Computed values

MoSSe bilayer sliding from AbA BcB to AbA CaC stacking, lower layer S-Mo-Se and upper layer Se-Mo-S from the bottom, +4% in-plane biaxial strain, sites labeled bottom to top, uppercase for anions and lowercase for cations
functional: rev-vdW-DF2
remark: not checked against measurements; sensitive to the choice of valence shells
interlayer BE: 21.86 meV/Å²
sliding energy barrier: 18.50 meV per unit cell
areal sliding energy barrier: 1.896 meV/Å²
critical shear stress for interlayer sliding: 495 MPa

pre-reaction complex of the gas-phase protolysis TiF4 + CH3C(O)OH → Ti(CH3C(O)O)F3 + HF, 2S+1 = 1
functional: PW6B95-D3(BJ)//ωB97X-D3(BJ)
remark: not checked against measurements
enthalpy relative to the separated reactants at 298 K: -65.8 kJ mol⁻¹

[TaO(C2H3O2)2(OH)2(H2O)]⁻ anion in water, distorted octahedral, singlet, ligand bound by 2 carboxyl O; ligand, in any protonation state: acetate
functional: B3LYP-D4/C-PCM with no outer waters
shortest distance from Ta to a coordinated carboxyl O atom: 2.109 Å
longest bond distance between Ta and a carboxyl O of the ligand: 2.262 Å
Ta–oxo bond length: 1.774 Å
d_min(Ta–OH): 1.959 Å
greatest tantalum–oxygen distance to coordinated OH⁻: 1.965 Å
Ta–O_w bond distance: 2.205 Å

elementary step CH3C(CH)NC(CH2)NC(CH2)CH2* → CH3C(C)NC(CH2)NC(CH2)CH2* + H* on the Al/Cu-terminated η2-CuAl(001) surface, with cell axes ordered b < c < a
functional: r2SCAN+rVV10//rev-vdW-DF2
remark: the same calculation in rev-vdW-DF2 missed its lab check
energy barrier for the surface reaction from the adsorbed initial state: 1.45 eV

the gas-phase protolysis SiH2Br2 + H2 → SiH3Br + HBr
functional: PBE0-D3(BJ)//ωB97X-D3(BJ)
remark: the same calculation in ωB97M-V missed its lab check on activation energies
enthalpy barrier at 298 K with respect to the free reactants on the singlet potential energy surface: 188.8 kJ mol⁻¹

amorphous In-Ga-Zn oxide (In:Ga:Zn = 2:1:2), O atom (bonded to 2 In and 1 Ga at 1.84 to 2.18 Å), defect-free, quenched sample 5
functional: DFT-r2SCAN
remark: such values missed their lab check; a learned potential made the glass
electric quadrupole coupling constant C_Q of the O-17 nucleus: 4.86 MHz
asymmetry parameter of the nuclear quadrupole interaction: 0.69

a free-standing (001) film of 6 cation layers cut from polar orthorhombic (Pca21) Hf0.5Zr0.5O2, polar axis c, Hf and Zr in alternate planes, 1×2 cell, with 2 × (OH⁻ added on the positive face and H⁺ added on the negative face), doped with 1 N for O and 1 F for O per 53 Å² cell, dopants in the outermost cation layer at the polarization's negative face
functional: r2SCAN on r2SCAN+rVV10 geometries
remark: not checked against measurements; sensitive to the arrangement of H
change in vacuum-level offset upon doping (positive-polarization face minus negative-polarization face): -0.85 eV

freestanding (101)-oriented tetragonal Hf0.5Zr0.5O2 (P42/nmc) thin film with a thickness of 6 cation layers, orientation indexed in a 3.6 × 3.6 × 5.2 Å cell, Hf/Zr plane-by-plane ordering, bare, Nd_Hf (2) with V_O (1) per 45 Å² cell, dopants in the middle of the film
functional: r2SCAN+rVV10
remark: not checked against measurements; includes the doped film's leaving its phase; the k-mesh can miss a band edge; 4f levels left out
ionisation potential referenced to the higher of the two faces' vacuum levels: 6.95 eV
ionization potential (IP) at the face with the lower vacuum level: 6.51 eV
electron affinity of the surface with the higher vacuum level: 2.85 eV
electron affinity (EA) on the lower-vacuum-level side: 2.41 eV
calculated electronic band gap (counting any surface states): 4.1 eV